formula	case	method	remark	activation barrier (from the adsorbed state) [eV]	transition-state energy (relative to the separated reactants) [eV]	reverse barrier (from the adsorbed products) [eV]	overall barrier (largest rise from any state to a later one, desorption included) [eV]
α-cristobalite SiO₂(101) surface with a single-silanol density of 4.9 nm⁻²	reaction O-Fe(C5H5)* + HCOOH → O-Fe(O2CH)* + CpH (co-reactant's ligand exchange; following O-H* + FeCp2 → O-Fe(C5H5)* + CpH; the grafted Fe is bonded to one O and one OH of the surface), in-plane supercell area 1.63 nm²	rev-vdW-DF2//r2SCAN+rVV10	r2SCAN+rVV10 missed its lab check on barriers	0.29	-0.44	0.43	0.73